RPBE//rev-vdW-DF2 predicts that the reaction H2* → 2 H* on Al/Sc-terminated Al3Sc(111) precovered with 16.4 Al per nm² (surface cell area 1.16 nm²) (remark: the surface itself rearranges) has a transition-state energy relative to the separately adsorbed products of 1.47 eV. optB88-vdW//rev-vdW-DF2 gives O2* decomposition into 2 O* over O-covered, Si-terminated tetragonal WSi2(112) (12.9 O/nm² before reaction) (surface cell area 1.24 nm²) (remark: the same calculation in rev-vdW-DF2 missed its lab check on clean surfaces' barriers; the surface itself rearranges; the layer rearranges into a higher form than its reference, and a lower one may exist; may include a further rebuilding of the surface) a transition-state energy relative to the separately adsorbed products of 4.77 eV. r²SCAN+rVV10//rev-vdW-DF2 predicts that HCOOH* → HCOO* + H* on Mo(321) precovered with 7.2 Cl/nm² (surface cell area 1.11 nm²) (remark: the same calculation in rev-vdW-DF2 missed its lab check on clean surfaces' barriers) has a transition-state energy relative to the separately adsorbed products of 1.28 eV and a transition-state destabilization relative to the clean surface, both energies referenced to the gas (positive = less stable) of 0.52 eV. rev-vdW-DF2 predicts that the decomposition of SiH2I2* to SiH2I* + I* over Co/Si-terminated CoSi(100) in the presence of coadsorbed CH2CHCH2 (3.4 nm⁻²) (surface cell area 1.17 nm²) (remark: this method missed its lab check on clean surfaces' barriers; the layer rearranges into a higher form than its reference, and a lower one may exist; the barrier may be too high, as the path starts above the reactants' lowest state) has a transition-state energy relative to the separately adsorbed products of 1.58 eV. rev-vdW-DF2 predicts that the reaction Si2H6* → SiH3SiH2* + H* on Ni/Si-terminated NiSi(111) precovered with 1.9 dmap per nm² (1.54 nm² cell, dmap: 1-dimethylamino-2-propoxide) (remark: this method missed its lab check on clean surfaces' barriers; the layer rearranges into a lower form than its reference; the layer has a lower arrangement that the search missed; the surface itself rearranges) has a transition-state energy relative to the separately adsorbed products of 1.10 eV. rev-vdW-DF2 predicts that SiCl4* → SiCl3* + Cl* on N-precovered, Si-terminated Mo3Si(110) (11.8 N/nm²) (surface cell area 1.35 nm²) (remark: this method missed its lab check on clean surfaces' barriers; the surface itself rearranges; the layer rearranges into a higher form than its reference, and a lower one may exist; the layer rearranges into a lower form than its reference; the layer has a lower arrangement that the search missed; counts from the reactant's rearranged layer; may include a further rebuilding of the surface) has a transition-state energy relative to the separately adsorbed products of 2.18 eV. RPBE//rev-vdW-DF2 predicts that Si3H8* → SiH3SiH2SiH2* + H* on Ru/Si-terminated CsCl-type RuSi(110) with 14.4 Si/nm² preadsorbed (surface cell area 0.97 nm²) (remark: the surface itself rearranges) has a transition-state energy relative to the separately adsorbed products of 1.23 eV. RPBE//rev-vdW-DF2 gives the reaction SiH4* → SiH3* + H* on Si-terminated IrSi(011) (axes b < a < c) precovered with 7.6 Si per nm² (1.57 nm² cell) a transition-state energy relative to the separately adsorbed products of 1.26 eV and a TS energy vs. gas-phase reactant of 0.49 eV. r²SCAN+rVV10//rev-vdW-DF2 predicts that the reaction HCOOH* → CHOH* + O* on Ru(0001) precovered with 2.9 CH2CHCH2 per nm² (1.02 nm² cell) (remark: the same calculation in rev-vdW-DF2 missed its lab check on clean surfaces' barriers; an adsorbed state may be short-lived) has a transition-state energy relative to the separately adsorbed products of 1.17 eV. optB88-vdW//rev-vdW-DF2 gives the dissociation of adsorbed O3 into adsorbed O2 and O on CO-precovered Rh(111) (9.9 CO per nm²) (surface cell area 1.01 nm²) (remark: the same calculation in rev-vdW-DF2 missed its lab check on clean surfaces' barriers) a transition-state energy relative to the separately adsorbed products of 1.95 eV and a TS energy vs. gas-phase reactant of -2.21 eV.